Calculated properties

According to WC, Vac_C× (next to 3 Hf and 3 Ta) in HfTaNbC₃ in P3m1 (24-atom cell) has a density of states N(E) averaged over approximately EF ± 0.4 eV of 0.318 states/eV per atom. At the DFT-PBEsol level, HfMo2TiO8 in Pmmm shows a density of states N(E) averaged over approximately EF ± 0.4 eV of 0.444 states/eV per atom, a spin polarisation near the Fermi level of 75.23 % and a largest local magnetic moment (spin contribution) of 1.524 μB. According to DFT-PBEsol, Vac_Hf× in AlB2-type hafnium diboride (24-atom cell) has a density of states N(E) averaged over approximately EF ± 0.4 eV of 0.159 states/eV per atom. At the DFT-PBE level, Zr₂TaNb₂N₅ in Imm2 shows a density of states N(E) averaged over approximately EF ± 0.4 eV of 0.399 states/eV per atom. According to DFT (LDA), In_Ag in Ti₂Ag in I4/mmm (1 in 9) has a density of states N(E) averaged over approximately EF ± 0.4 eV of 0.832 states/eV per atom. According to DFT-PBE, Si substituting for P in Ta2AsP in Imm2 (1 in 9) (remark: doubtful: the average over energy may be far from the value at the Fermi level itself, and can even change the other way) has a density of states N(E) averaged over approximately EF ± 0.4 eV of 0.226 states/eV per atom. At the DFT-PBE level, L12 Fe₃Ni shows a density of states N(E) averaged over approximately EF ± 0.4 eV of 1.286 states/eV per atom, a spin polarisation near the Fermi level of -5.43 % and a largest local magnetic moment (spin contribution) of 2.177 μB. According to rev-vdW-DF2, Ta_W in tungsten hemiboride in I4/mcm (1 in 16) has a density of states N(E) averaged over approximately EF ± 0.4 eV of 0.532 states/eV per atom.